Computed values

Task: estimate the LC-ωPBE-D3(BJ)/SMD//B3LYP-D4 result for HF-induced splitting of SiF3-OSiF3 (SiO2 model cluster) at its Si–O bond with H3O⁺ as co-reactant under aqueous conditions (3 additional explicit water molecules, 1 M preassociated etchant, associative pathway) (remark: this method missed its lab check; rough, as its top isn't a saddle).
Answer: largest free energy barrier at 25 °C measured from the reactants or any preceding minimum 38.6 kJ mol⁻¹ and log10 of the pseudo-first-order Eyring rate constant per bond in s⁻¹ at 25 °C and 1 mol/L preassociated etchant 6.0

Task: estimate the HSE06 result for Ir_{i} in Si (net magnetization 0 μB (q = +1), 1 μB (q = 0)) (remark: the spin is unsure; such values missed their lab check).
Answer: Franck–Condon shift d_FC in charge state +1, from the geometry of charge state 0 0.12 eV, S_HR in charge state +1, from the geometry of charge state 0 7.4, effective mode energy in charge state +1, one-dimensional +1/0 configuration coordinate 16 meV, Franck–Condon shift d_FC in charge state 0, from the geometry of charge state +1 0.11 eV, S_HR in charge state 0, from the geometry of charge state +1 8.0 and effective mode energy in charge state 0, one-dimensional +1/0 configuration coordinate 14 meV

Task: estimate the RPBE on rescaled r2SCAN geometries result for Cl at a vacancy trap on the Au sublattice of AuAl2 [#225] (remark: not checked against measurements; it has a very soft mode at the vacancy, so its vibrations are rough).
Answer: log10 of the vacancy-to-host-atom ratio at which half of the chlorine is trapped at 100 °C -32.3, log10 of the vacancy-to-host-atom ratio at which half of the chlorine is trapped at 400 °C -18.3 and log10 of the vacancy-to-host-atom ratio at which half of the chlorine is trapped at 800 °C -11.7

Task: estimate the LAK on r2SCAN geometries result for the nearest metal to an H on metal at an O vacancy holding one H (charge +1) in am-InGaZnO4 (remark: such values missed their lab check; a learned potential made the glass; some sites aren't minima in HSE06; some sites include a lasting rearrangement of the glass).
Answer: arithmetic mean of the unsigned ⁶⁷Zn quadrupole couplings C_Q (eQV_zz/h) at 17 such zinc sites 21.8 MHz, lower end of the range of ⁶⁷Zn C_Q magnitudes across 17 sites occupied by zinc 8.1 MHz, ⁶⁷Zn C_Q magnitude (max of 17 Zn sites) 54.3 MHz, SD (1σ) of abs(C_Q) for ⁶⁷Zn over 17 Zn sites 9.9 MHz, size of the quadrupole coupling C_Q of ⁶⁷Zn (mean over the 12 sites where it's bonded to 3 O and 1 H) 21.0 MHz and size of the quadrupole coupling C_Q of ⁶⁷Zn (mean over the 4 sites where it's bonded to 4 O and 1 H) 16.2 MHz

Task: estimate the r²SCAN result for V_{Hf} in Al3Hf [#139] (Al3Ti-type structure) (remark: this method missed its lab check on diffusion in compounds).
Answer: migration barrier perpendicular to the c axis 2.95 eV and activation energy for diffusion in the basal plane (formation + migration), stoichiometric crystal at 300 °C 5.14 eV

Q: What does RPBE//rev-vdW-DF2 give for CNH* → CN* + H* on the N-terminated ε-TaN(10-11) surface (remark: a much lower path may exist)?
A: The E_TS − E_IS, with the adsorbed reactant as initial state is 0.96 eV.

Q: What does HISS give for the V_{O}–Zr_{Hf} pair in monoclinic HfO2 (3-coordinate O site, mean O–Hf bond length 2.08 Å, spin-only moments 0 μB (charge +2) and 1 μB (charge +1)) (remark: from an extrapolated curve; such barriers missed their lab check, and real ones can be far lower)?
A: The classical electron-capture energy barrier from the crossing of the configuration-coordinate curves, initial charge +2 is 0.29 eV.

Q: What does RPBE//rev-vdW-DF2 give for atomic H adsorbed on Rh(111) precovered with 6.0 H per nm² (1.01 nm² cell) (remark: the same calculation in rev-vdW-DF2 missed its lab check on clean surfaces)?
A: The E_form (ref. H2(g)) is -0.32 eV and the ΔE_ads relative to the clean surface (positive = weaker adsorption) is 0.05 eV.